Compound, Symmetry, Functional, Formation energy [eV atom⁻¹]
Sr24Nb15TeO64, R3m, r2SCAN meta-GGA, -3.07
HgCd4O5, I4/m, r2SCAN meta-GGA, -1.05